DFT results

compound; space group; case; functional; remark; result
BaMgAu(101) slab; P4/nmm, #129; 11.9 Å film; WC; -; electronic DOS in a window of about ±0.2 eV centered on the Fermi energy 0.800 states/eV per atom
HfCoAl(10-10) slab; P-62m, #189; 11.8 Å film; DFT (PBEsol); -; electronic DOS in a window of about ±0.2 eV centered on the Fermi energy 0.843 states/eV per atom
InBi(100) slab; I4/m, #87; 12.0 Å film; DFT (PBEsol); -; electronic DOS in a window of about ±0.2 eV centered on the Fermi energy 0.557 states/eV per atom
Mg5In2Sn2; C2/m; (001) surface, 12.4 Å film; DFT (PBEsol); -; electronic DOS in a window of about ±0.2 eV centered on the Fermi energy 0.406 states/eV per atom
Sc3GaO(110) slab; Cmcm, #63; 6.4 Å film; r2SCAN meta-GGA; -; electronic DOS in a window of about ±0.2 eV centered on the Fermi energy 0.949 states/eV per atom
UBiTe(100) slab; P4/nmm, #129; 8.7 Å film; DFT (PBEsol); -; "electronic DOS in a window of about ±0.2 eV centered on the Fermi energy 2.658 states/eV per atom; DOS spin polarization near EF 85.26 %; highest spin magnetic moment among all atomic sites 2.399 Bohr magnetons"
Rh4InSe8(001) slab; F-43m, #216; 15.8 Å film; r2SCAN meta-GGA; -; electronic DOS in a window of about ±0.2 eV centered on the Fermi energy 0.489 states/eV per atom
VNiSi(100) slab; Pnma, #62; 11.8 Å film; HSE06 hybrid DFT; -; electronic DOS in a window of about ±0.2 eV centered on the Fermi energy 0.614 states/eV per atom
Y2Pt6P; R-3m; (0001) surface, 22.7 Å film; HSE03; -; electronic DOS in a window of about ±0.2 eV centered on the Fermi energy 0.252 states/eV per atom
InAu2SbBi2(11-20) slab; R3m, #160; 7.1 Å film; DFT (PBEsol); doubtful; electronic DOS in a window of about ±0.2 eV centered on the Fermi energy 0.439 states/eV per atom
Co2PtNi2Al5(110) slab; P4/mmm, #123; 6.0 Å film; r2SCAN+rVV10; -; electronic DOS in a window of about ±0.2 eV centered on the Fermi energy 0.651 states/eV per atom
Ru2Co2NiAl5; -; (11-20) film, about 8 Å thick (on the ordered crystal's own axes), with Ga for the outermost Al; DFT-LDA; -; electronic DOS in a window of about ±0.2 eV centered on the Fermi energy 0.686 states/eV per atom
LaCuRhGe2; I-4m2, #119; -; r2SCAN+SOC; -; electronic DOS in a window of about ±0.2 eV centered on the Fermi energy 0.665 states/eV per atom
Rh3CuZn2; -; (010) surface slab, about 13 Å thick ({110} on the underlying cubic axes), with Ni for the outermost Cu; r2SCAN meta-GGA; -; "electronic DOS in a window of about ±0.2 eV centered on the Fermi energy 0.837 states/eV per atom; DOS spin polarization near EF -29.04 %; highest spin magnetic moment among all atomic sites 1.125 Bohr magnetons"
Zr2TiZn3; P4/mmm; (101) surface, 12.2 Å film; HISS; -; electronic DOS in a window of about ±0.2 eV centered on the Fermi energy 0.585 states/eV per atom
Hf4AuZnN2; P-6m2; -; r2SCAN+SOC; -; electronic DOS in a window of about ±0.2 eV centered on the Fermi energy 0.396 states/eV per atom
Hf2TiC2; C2/m; (010) surface, 9.2 Å film; HSE06 hybrid DFT; -; electronic DOS in a window of about ±0.2 eV centered on the Fermi energy 0.228 states/eV per atom
V9Mo2; C2/m; (110) surface, 7.9 Å film; rev-vdW-DF2; -; electronic DOS in a window of about ±0.2 eV centered on the Fermi energy 1.314 states/eV per atom
Ir5InGa4(101) slab; P4/mmm, #123; 11.8 Å film; r2SCAN meta-GGA; doubtful; electronic DOS in a window of about ±0.2 eV centered on the Fermi energy 0.375 states/eV per atom
BaAg4Sb2; P42/mnm; (100) surface, 4.2 Å film; vdW-DF3-opt2; -; electronic DOS in a window of about ±0.2 eV centered on the Fermi energy 0.304 states/eV per atom
ScIn2Se4; R-3m; -; DFT-LDA; -; electronic DOS in a window of about ±0.2 eV centered on the Fermi energy 0.507 states/eV per atom
HfAgZn; -; (100) film, about 8 Å thick (on the ordered crystal's own axes); vdW-DF; -; electronic DOS in a window of about ±0.2 eV centered on the Fermi energy 0.834 states/eV per atom
RuNi5Al6(010) slab; Cmmm, #65; 12.3 Å film; r2SCAN meta-GGA; -; electronic DOS in a window of about ±0.2 eV centered on the Fermi energy 0.475 states/eV per atom
Sc3Ir2In3(10-10) slab; P-62m, #189; 19.2 Å film; DFT-LDA; doubtful; electronic DOS in a window of about ±0.2 eV centered on the Fermi energy 0.618 states/eV per atom
Sc3GeS2(001) slab; Immm, #71; 5.6 Å film; DFT (PBEsol); -; electronic DOS in a window of about ±0.2 eV centered on the Fermi energy 0.567 states/eV per atom
BaRhPt2Ga4; R-3m; (10-10) surface, 4.9 Å film; r2SCAN meta-GGA; -; electronic DOS in a window of about ±0.2 eV centered on the Fermi energy 0.426 states/eV per atom
CrMo3C2N2(11-20) slab; P3m1, #156; 7.0 Å film; DFT-LDA; -; "electronic DOS in a window of about ±0.2 eV centered on the Fermi energy 0.696 states/eV per atom; highest spin magnetic moment among all atomic sites 0.000 Bohr magnetons"
Nb2Cu; -; (001) surface slab, about 9 Å thick, with Zr for the outermost Nb; HSE06 hybrid DFT; -; electronic DOS in a window of about ±0.2 eV centered on the Fermi energy 0.728 states/eV per atom
Pt2B; Pnnm, #58; -; DFT-LDA; -; electronic DOS in a window of about ±0.2 eV centered on the Fermi energy 0.243 states/eV per atom
WTi3C4(100) slab; I4/mmm, #139; 10.7 Å film; HSE06 hybrid DFT; -; electronic DOS in a window of about ±0.2 eV centered on the Fermi energy 0.217 states/eV per atom
TiSnSSe3; Cm, #8; free-standing 2D crystal, 2 layers; r2SCAN+D3(BJ); -; electronic DOS in a window of about ±0.2 eV centered on the Fermi energy 0.194 states/eV per atom
TaRu2Ge; -; (100) surface slab, about 8 Å thick (on the ordered crystal's own axes), with Os for the outermost Ru; DFT-LDA; -; electronic DOS in a window of about ±0.2 eV centered on the Fermi energy 0.674 states/eV per atom